First-principles data

Calculations on a Nb substitutional on Zr in CuNiZr4 in I422, no. 97 (1/16 substitution) with HISS (remark: doubtful: the cells may differ in a second way, such as a distortion that only some of them made, so their differences needn't come from the stated change) yield a mean density of states in a window of roughly ±0.4 eV centred on EF of 0.736 states/eV per atom. Calculations on a neutral Ta-on-Sr antisite (site 1 of 2) in Sr3TaTi2O9 in P-3m1 (45-atom cell) with rev-vdW-DF2 yield a mean density of states in a window of roughly ±0.4 eV centred on EF of 0.233 states/eV per atom. Calculations on ZnMg5 in P4/mmm, no. 123 with HSE12s yield a mean density of states in a window of roughly ±0.4 eV centred on EF of 0.353 states/eV per atom. Calculations on a neutral vacancy on the Sc sublattice in AgPd2Sc2 in P4/mbm, no. 127 (simulation box of 30 atoms) with r²SCAN+SOC yield a mean density of states in a window of roughly ±0.4 eV centred on EF of 0.546 states/eV per atom. Calculations on a Pb substitutional on Si in cubic V3Si (25% Pb doping) with r2SCAN meta-GGA yield a mean density of states in a window of roughly ±0.4 eV centred on EF of 1.056 states/eV per atom. With r2SCAN meta-GGA, we obtain for Co2CrMnGe2 in C2/m, no. 12 a mean density of states in a window of roughly ±0.4 eV centred on EF of 0.529 states/eV per atom, a spin polarization near EF of 13.98 %, a max. atomic spin moment ms of 3.567 μ_B and a mixing energy relative to MnCoGe and CrCoGe in the P63/mmc structure of 0.447 meV per atom. With optB88-vdW, we obtain for a neutral vacancy on the Sr sublattice in Zn2Ag2SrBa in P-3m1, no. 164 (simulation box of 24 atoms) a mean density of states in a window of roughly ±0.4 eV centred on EF of 0.638 states/eV per atom. With r2SCAN meta-GGA, we obtain for a N substitutional on B in YB6 in Pm-3m, no. 221 (1/48 substitution) a mean density of states in a window of roughly ±0.4 eV centred on EF of 0.135 states/eV per atom. With r²SCAN-L, we obtain for Ti4HfSe5Te5 in P3m1, no. 156 a mean density of states in a window of roughly ±0.4 eV centred on EF of 0.463 states/eV per atom. With HSE06 hybrid DFT, we obtain for Nb3ZrC3 in R3m, no. 160 a mean density of states in a window of roughly ±0.4 eV centred on EF of 0.454 states/eV per atom. Calculations on a B substitutional on C in Zr3MgC2 in P63/mmc, no. 194 (1/12 substitution) with GGA-PBEsol yield a mean density of states in a window of roughly ±0.4 eV centred on EF of 0.580 states/eV per atom. With HSE06 hybrid DFT, we obtain for Ti6BSb2 in P-62m a mean density of states in a window of roughly ±0.4 eV centred on EF of 0.313 states/eV per atom. With HSE06 hybrid DFT, we obtain for a neutral vacancy on the Pd sublattice (site 5 of 7) in Pd13Fe3 in Amm2, no. 38 (simulation box of 32 atoms) a mean density of states in a window of roughly ±0.4 eV centred on EF of 0.401 states/eV per atom, a spin polarization near EF of -50.15 %, a total spin magnetic moment of the cell of 28.78 μ_B and a max. atomic spin moment ms of 3.833 μ_B. With HSE12, we obtain for WTa3 in R-3m, no. 166 a mean density of states in a window of roughly ±0.4 eV centred on EF of 0.816 states/eV per atom. With AM05, we obtain for a neutral Si-on-Cu antisite in ZnCuLa2Si2 in P-6m2, no. 187 (simulation box of 24 atoms) a mean density of states in a window of roughly ±0.4 eV centred on EF of 0.580 states/eV per atom. With HSE06 hybrid DFT, we obtain for a Sr substitutional on La in GaPt3La2Si4 in C222, no. 21 (1/6 substitution) a mean density of states in a window of roughly ±0.4 eV centred on EF of 0.270 states/eV per atom. Calculations on a Cd substitutional on Mg (site 7 of 7) in AlZrMg14 in Amm2, no. 38 (7.14% Cd doping) with MS-B86bl yield a mean density of states in a window of roughly ±0.4 eV centred on EF of 0.447 states/eV per atom. With HSE06 hybrid DFT, we obtain for a Hg substitutional on Cu (4-fold site) in InCu3O6 in C2/m, no. 12 (1/9 substitution) a mean density of states in a window of roughly ±0.4 eV centred on EF of 0.073 states/eV per atom, a spin polarization near EF of -99.95 %, a total spin magnetic moment of the cell of 11 μ_B and a max. atomic spin moment ms of 1.065 μ_B. With HSE06 hybrid DFT, we obtain for a Cu substitutional on Ni (9-fold site) in Ni2Pt2TiHf2As4 in Pm, no. 6 (1/6 substitution) a mean density of states in a window of roughly ±0.4 eV centred on EF of 0.241 states/eV per atom. Calculations on a Cl substitutional on Se in Nb5Se4 in I4/m, no. 87 (1/12 substitution) with SG4 yield a mean density of states in a window of roughly ±0.4 eV centred on EF of 0.540 states/eV per atom. With GAM, we obtain for a neutral vacancy on the Y sublattice in Rh3YP in I4mm, no. 107 (simulation box of 25 atoms) a mean density of states in a window of roughly ±0.4 eV centred on EF of 0.779 states/eV per atom. With LDA (VWN), we obtain for RuMoGe2 in P21, no. 4 a mean density of states in a window of roughly ±0.4 eV centred on EF of 0.679 states/eV per atom. With r2SCAN meta-GGA, we obtain for a Nb substitutional on Ti in Pt7Ti in C2/m, no. 12 (1/4 substitution) a mean density of states in a window of roughly ±0.4 eV centred on EF of 0.791 states/eV per atom. With AM05, we obtain for MoSi2C3 in P63mc, no. 186 a mean density of states in a window of roughly ±0.4 eV centred on EF of 0.311 states/eV per atom. With r²SCAN+SOC, we obtain for a neutral Hf-on-Ta antisite in TaZrHfSi6 in P2, no. 3 (simulation box of 36 atoms) a mean density of states in a window of roughly ±0.4 eV centred on EF of 0.284 states/eV per atom. With r2SCAN meta-GGA, we obtain for TaNb2Mo3Co15Pt3 in P1 a mean density of states in a window of roughly ±0.4 eV centred on EF of 0.644 states/eV per atom, a spin polarization near EF of -10.92 % and a max. atomic spin moment ms of 1.187 μ_B. Calculations on NiCo2ScC in P4/mmm, no. 123 with r2SCAN meta-GGA yield a mean density of states in a window of roughly ±0.4 eV centred on EF of 0.633 states/eV per atom. Calculations on a Mn substitutional on Mo (4-fold site) in CoRuMoSi3 in R3m, no. 160 (1/6 substitution) with HSEsol yield a mean density of states in a window of roughly ±0.4 eV centred on EF of 0.235 states/eV per atom. With HSE06 hybrid DFT, we obtain for Ti6Ba2O13 in C2/m, no. 12 a mean density of states in a window of roughly ±0.4 eV centred on EF of 0.086 states/eV per atom. Calculations on AlPtNi in Pnma, no. 62 with r²SCAN+rVV10 yield a mean density of states in a window of roughly ±0.4 eV centred on EF of 0.549 states/eV per atom. With HSEsol, we obtain for NiHf6Te2 in P31m, no. 157 a mean density of states in a window of roughly ±0.4 eV centred on EF of 0.455 states/eV per atom. With DFT-LDA, we obtain for an In substitutional on Ga in AlGa2 in P4/mmm, no. 123 (1/36 substitution) a mean density of states in a window of roughly ±0.4 eV centred on EF of 0.382 states/eV per atom.